compound, space group, system, functional, remark, substitution energy [eV]
La4SnSe3, "I4/mmm, #139", "point defect Ti_Sn, site fraction 1/4", MACE-MPA-0 (machine-learned potential), -, 3.91
InGaZnO4 (indium gallium zinc oxide), "R3m, #160", "point defect Re_Ga, site fraction 1/4", r²SCAN, -, 4.48
In3Ga3N5As, Cm, "S substituting for N (site 4 of 5), 1 in 15", r2SCAN+D4, -, -1.20
YCuAl, "P31m, #157", "point defect In_Al, site fraction 1/9", HSE, -, 0.04
Pd2Ge, "P31m, #157", "point defect In_Ge (site 1 of 2), site fraction 1/9", r2SCAN+SOC, doubtful: it includes the strain energy of another functional's geometry, 0.68
Ni5AuCu2In4, "P3m1, #156", "point defect Zn_Cu (next to 3 Au, 5 In and 6 Ni), site fraction 1/6", MACE-MPA-0 (machine-learned potential), -, -0.10
Mo6GaSi, Pm-3, "In substituting for Si, 1 in 4", MACE-MPA-0 (machine-learned potential), -, 1.85
VS, P-6m2, "Ti substituting for V, 1 in 18", MACE-MPA-0 (machine-learned potential), -, -1.14
full-Heusler CrCo2Ga, -, "point defect Zn_Ga, site fraction 1/8", MACE-MPA-0 (machine-learned potential), -, 0.65
Mg3MnO4, "Cmmm, #65", "point defect Ni_Mn, site fraction 1/8", r²SCAN, -, 1.34
Pd3AgS4, "P4_2/m, #84", "point defect N_S, site fraction 1/16", GGA-PBEsol, -, 2.94
Zr3AlN2, "P6_3/mmc, #194", "point defect Hf_Zr (6-fold site), site fraction 1/24", r²SCAN, doubtful, 0.02
Mg2RuPt9, "P4/mmm, #123", "point defect Ag_Pt (site 3 of 4), site fraction 1/18", PET-MAD-S 1.6 (machine-learned potential), -, 0.65
Ba2AgCu, "Pmc2_1, #26", "point defect Sr_Ba (next to 4 Ag and 3 Cu), site fraction 1/16", r2SCAN+SOC, doubtful: it includes the strain energy of another functional's geometry, -0.06
Ti2AlC MAX phase, -, "point defect Sc_Ti, site fraction 1/16", r²SCAN, -, 0.73
epsilon-trinickel nitride, -, "point defect Zn_Ni, site fraction 1/18", GGA-PBEsol, -, 0.33